Be₂Zn₃S₃Te₂ in R3m
functional: PET-MAD-S 1.6 (machine-learned potential)
arithmetic mean of the Voigt and Reuss shear moduli: 34.99 GPa
Young's modulus E in the Hill approximation: 88.82 GPa
elastic tensor component C11: 108.3 GPa
elastic tensor component C12: 42.63 GPa
elastic tensor component C13: 34.46 GPa
elastic tensor component C33: 139.9 GPa

LiCo₂GaSe₄ in I4̄2m
functional: PBEsol
arithmetic mean of the Voigt and Reuss shear moduli: 19.30 GPa
Young's modulus E in the Hill approximation: 51.73 GPa
highest spin moment of any atom: 1.747 μB
Poisson's ratio (Hill): 0.340
vL (polycrystal): 3.954 km s⁻¹

TiZrCrRu in P4mm
functional: MACE-MPA-0 (machine-learned potential)
arithmetic mean of the Voigt and Reuss shear moduli: 55.00 GPa
Young's modulus E in the Hill approximation: 146.3 GPa
elastic tensor component C11: 261.2 GPa
elastic tensor component C12: 71.24 GPa
elastic tensor component C13: 86.70 GPa
elastic tensor component C33: 277.1 GPa

chalcopyrite ZnGeSb₂ in I4̄2d
functional: PBEsol
arithmetic mean of the Voigt and Reuss shear moduli: 27.65 GPa
Young's modulus E in the Hill approximation: 70.49 GPa
elastic tensor component C11: 77.80 GPa
elastic tensor component C12: 39.31 GPa
elastic tensor component C13: 39.29 GPa
elastic tensor component C33: 77.69 GPa

CaLa₂TiO₆ in R3
functional: SevenNet-l3i5 (machine-learned potential)
arithmetic mean of the Voigt and Reuss shear moduli: 51.24 GPa
Young's modulus E in the Hill approximation: 131.1 GPa
elastic tensor component C11: 226.5 GPa
elastic tensor component C12: 105.8 GPa
elastic tensor component C13: 62.21 GPa
elastic tensor component C33: 93.99 GPa

Be2Zn4Se2Te3S in Cm
functional: PET-OMat-S (machine-learned potential)
arithmetic mean of the Voigt and Reuss shear moduli: 30.07 GPa
Young's modulus E in the Hill approximation: 76.20 GPa
frequency of the highest optical mode at Γ in the computed cell: 517.9 cm⁻¹
enthalpy of mixing ΔH_mix from the P3m1 end members BeZn₂SeTe₂ and BeZn₂SeS₂: 4.119 meV/atom
Poisson's ratio (Hill): 0.267
vL (polycrystal): 4.355 km s⁻¹

PdCu₄ in I4/m
functional: MEAM (force field)
arithmetic mean of the Voigt and Reuss shear moduli: 50.50 GPa
Young's modulus E in the Hill approximation: 136.7 GPa
elastic tensor component C11: 209.1 GPa
elastic tensor component C12: 118.4 GPa
elastic tensor component C13: 138.8 GPa
elastic tensor component C33: 193.7 GPa

RbNa₂P in Pmmn
functional: PBEsol+D3(BJ)
arithmetic mean of the Voigt and Reuss shear moduli: 9.06 GPa
Young's modulus E in the Hill approximation: 23.04 GPa
Poisson's ratio (Hill): 0.271
vL (polycrystal): 3.411 km s⁻¹
transverse elastic wave velocity in the polycrystal: 1.911 km s⁻¹

TaPd6Al in P4/mmm
functional: EAM (force field)
arithmetic mean of the Voigt and Reuss shear moduli: 21.48 GPa
Young's modulus E in the Hill approximation: 61.51 GPa
elastic tensor component C11: 158.3 GPa
elastic tensor component C12: 156.9 GPa
elastic tensor component C13: 139.8 GPa
elastic tensor component C33: 163.1 GPa

loellingite FeAs₂
functional: PBEsol
arithmetic mean of the Voigt and Reuss shear moduli: 123.1 GPa
Young's modulus E in the Hill approximation: 293.9 GPa
Poisson's ratio (Hill): 0.194
vL (polycrystal): 6.468 km s⁻¹
transverse elastic wave velocity in the polycrystal: 3.987 km s⁻¹

MgZrCuAg in F-43m
functional: SevenNet-0 (machine-learned potential)
arithmetic mean of the Voigt and Reuss shear moduli: 24.22 GPa
Young's modulus E in the Hill approximation: 66.63 GPa
elastic tensor component C11: 107.1 GPa
elastic tensor component C12: 80.24 GPa
elastic tensor component C44: 35.94 GPa
Poisson's ratio (Hill): 0.376

VWP₂ in Pmc2₁
functional: PET-MAD-S 1.6 (machine-learned potential)
arithmetic mean of the Voigt and Reuss shear moduli: 120.4 GPa
Young's modulus E in the Hill approximation: 292.6 GPa
Poisson's ratio (Hill): 0.215
vL (polycrystal): 6.121 km s⁻¹
transverse elastic wave velocity in the polycrystal: 3.689 km s⁻¹
θD from the mean sound velocity: 504.8 K